Computed values

Within DFT-r2SCAN, CrRhPt14 (space group P4/mmm) is found to have a sizes of spin moments (with spin-orbit coupling, Cr) of 3.05 μB, a sizes of spin moments (with spin-orbit coupling, Rh) of 0.55 μB and a net spin moment (with spin-orbit coupling) of 0.77 μB per formula unit. Within DFT-r2SCAN, Sc2Cu7 (space group R-3m) is found to have an absorption of a small sphere in water (400 to 700 nm) of 23 μm²/μm³ and an absorption of a small sphere in water (700 to 1350 nm) of 4.5 μm²/μm³. Within DFT-r2SCAN, YZrS (space group P4/nmm) is found to have a states at the Fermi level of 0.43 per eV per atom. Within r²SCAN + SOC, Lu2S2BrCl (space group Pmm2) is found to have a valence spin splitting of 0.00 meV and a conduction spin splitting of 0.00 meV. RbV5Se8 (space group C2/m) was studied in DFT-r2SCAN, where its states at the Fermi level equals 0.19 per eV per atom. Ti3Co2Sn3 (space group P-62m) was studied in DFT-r2SCAN, where its states at Fermi level with spin-orbit coupling equals 0.65 per eV per atom. AuIn5Te8 (space group C2) was studied in r²SCAN + SOC, where its valence spin splitting equals 5 meV, its valence spin splitting coefficient α equals 0.21 eV Å, its conduction spin splitting equals 0.00 meV and its conduction spin splitting coefficient α equals 0.27 eV Å. Sc2Co2Si (space group Immm) was studied in DFT-r2SCAN, where its site moments (Sc) equals -0.26 μB and its site moments (Co) equals 1.06 μB. Within r²SCAN shifted to the HSE06 gap, Ba3TiSn2O9 (space group P-3m1) is found to have an onset of direct absorption at 1 per μm of 4.64 eV, a theoretical onset above band gap of 0.31 eV, an onset of direct absorption at 10 per μm of 4.81 eV, a direct absorption at 589 nm of 0.00 per μm and an efficiency of an ideal solar cell 0.5 μm thick by direct absorption of 0.0 %. Within r²SCAN+U, Ag2Ni2PtO6 (space group C2/m) is found to have a sizes of spin moments (with spin-orbit coupling, Ag) of 0.17 μB, a sizes of spin moments (with spin-orbit coupling, Ni) of 1.45 μB and a net spin moment (with spin-orbit coupling) of 2.04 μB per formula unit. Cs3NaIrO6 (space group R-3c) was studied in DFT-r2SCAN, where its net moment equals 0.00 μB per atom. C2H6SeSCl2 (space group P21) was studied in r²SCAN+rVV10, where its electron mass (along [10−1]) equals 3.1 m_e, its electron mass (along b) equals 4.2 m_e and its electron mass (at 13° from [101]) equals 6.7 m_e. CuPt-ordered GaAs0.5P0.5 was studied in r²SCAN shifted to the HSE06 gap, where its refractive index at 589 nm (across c) equals 3.55 and its refractive index at 589 nm (along c) equals 3.53. Within DFT-r2SCAN, La(BH4)3 (space group Fm-3c) is found to have an energy of formation of -0.34 eV per atom. Within DFT-HSE06, Pb8MnSi6O21 (space group R-3c) is found to have a theoretical band gap of 3.76 eV. Within r²SCAN+rVV10 shifted to the HSE06 gap, C12H20MnN6O8S2 (space group C2/m) is found to have a refractive index at long wavelengths of 1.75, an electronic permittivity of 3.06, a refractive index at 589 nm of 1.81, a birefringence at long wavelengths of 0.556, a birefringence at 589 nm of 0.643 and an onset of direct absorption at 1 per μm of 2.88 eV.